Computed values

Ta2MnRu (Fm-3m); HSE06 (remark: without LO-TO splitting); ω_max(Γ): 271 cm-1
TiNb3 (Immm, no. 71); PBEsol; mean atomic volume: 17.2 Å³/atom
SnHgS2 (P3m1), +1.5% uniaxial strain along [11-20], other dimensions held; PBEsol (remark: doubtful: it relaxed to a cell whose proportions differ from the given one's by over 8%; without LO-TO splitting); ω_max(Γ): 337 cm-1
Ag5Al (P4/mmm, no. 123), +1.5% [100] uniaxial strain; PBEsol; mean atomic volume: 16.4 Å³/atom
ZrTi2NbN4 (P4/mmm, no. 123); AM05 (remark: doubtful: it includes the strain energy of another functional's geometry); formation energy from the elements: -1.61 eV atom⁻¹
BaSrCdSb2 (Cmc21, no. 36); MACE-MPA-0 (machine-learned potential); formation energy from the elements: -0.87 eV atom⁻¹
BaSrAg4S4 (C2/m); HSE06; theoretical density: 5.575 g/cm^3; average nearest-neighbor distance: 2.734 Å; a-axis length: 16.11 Å; b lattice parameter: 4.352 Å; lattice constant c: 7.542 Å; angle between the a and c axes of the conventional cell: 117.9 degrees
Rb2HgSe (Fm-3m, no. 225); vdW-DF2; lowest zone-center optical phonon frequency (negative if imaginary): 58.43 cm-1
PtSi2 (Fm-3m, no. 225); PET-OMat-S (machine-learned potential); max. Γ phonon freq. (computed cell): 367.3 cm-1
Y6Co4NiPd (I4/mmm, no. 139); PBEsol+DMFT; maximum PM-phase persistent d-shell moment: 0.554 μ_B; max. d-shell μ_inst: 1.521 μ_B; quasiparticle mass renormalization: 2.006
Pb5SSe3Te (I4mm); PBEsol; formation energy from the elements: -0.48 eV atom⁻¹
TmBi2O4Br (P4/mmm), +1.5% biaxial strain in the (001) plane; v2-sregTM; magnetic moment per atom: 0.25 μB per atom
GaAl2Sb3 (C2221, no. 20); GW (G0W0@r²SCAN); calculated min. direct gap: 1.615 eV
ordered Hg0.5Zn0.5S (Cm, no. 8); PBEsol (remark: without LO-TO splitting); ω_max(Γ): 321 cm-1
As4Se3 (R-3m, no. 166); rVV10; formation energy from the elements: -0.07 eV atom⁻¹
ordered AlAs0.75Sb0.25 (Pmm2, no. 25); PBEsol (remark: without LO-TO splitting); ω_max(Γ): 370 cm-1
Ga3AsSb2 (P3m1, no. 156), external pressure of 4 GPa; PBEsol; N(E) within ~0.2 eV of E_F: 0.032 states/eV per atom
ZrSn2S5Se (P3m1, no. 156), under biaxial strain of +0.8% in the (0001) plane; LDA; mean atomic volume: 22.0 Å³/atom
Cd2Zn2SSe3 (P3m1, no. 156); PBEsol; Debye temperature derived from elastic moduli: 224.6 K
Ca3SbIBr2 (P4/mmm, no. 123); PBEsol (remark: without LO-TO splitting); ω_max(Γ): 233 cm-1
LiLaScCd (F-43m); rSCAN; N(E) within ~0.2 eV of E_F: 1.283 states/eV per atom; average band velocity magnitude at E_F: 2.357 10⁵ m/s
ordered In0.5Al0.5Ag3 (P-6m2, no. 187); MS0 (remark: doubtful: it includes the strain energy of another functional's geometry); formation energy from the elements: -0.10 eV atom⁻¹
Kr (Pm-3n, no. 223), external pressure of 1.5 GPa; ωB97X; calculated min. direct gap: 12.78 eV [measured: Kr (solid, Fm-3m) at ambient pressure: band gap 11.6 eV (single crystal)]
Pt2Al3 (I4/mmm); rev-vdW-DF2; mean atomic volume: 14.9 Å³/atom
K4ZnSb2 (R-3m, no. 166), under biaxial strain of +2% in the (10-10) plane; r2SCAN; strain-induced change in total energy: 3.295 meV/atom; average in-plane normal stress (+ tensile, − compressive): 0.598 GPa
Cu3Ag (P-6m2); r²SCAN+rVV10; mean atomic volume: 13.0 Å³/atom
NbRuSi (P-6m2, no. 187), under biaxial strain of +3% in the (10-10) plane; HSE06 (remark: without LO-TO splitting); ω_max(Γ): 379 cm-1
Ti2HfC3 (Immm); HISS; mean atomic volume: 10.8 Å³/atom
CuPS4 (P-1, no. 2); LDA; effective mass of electrons: 0.54 m_e
LaLuSbTe (R3m, no. 160); MACE-MPA-0 (machine-learned potential); mean atomic volume: 31.1 Å³/atom
MgCd4Se3Te2 (R3m, no. 160); PET-MAD-S 1.6 (machine-learned potential); Voigt–Reuss–Hill shear modulus: 15.36 GPa; Young's modulus (Voigt–Reuss–Hill average): 41.15 GPa; elastic constant C11: 66.82 GPa; elastic constant C12: 31.75 GPa; elastic constant C13: 28.59 GPa; elastic constant C33: 72.94 GPa
ordered Mg0.75Cd0.25O (P3m1, no. 156); r2SCAN; formation energy from the elements: -2.44 eV atom⁻¹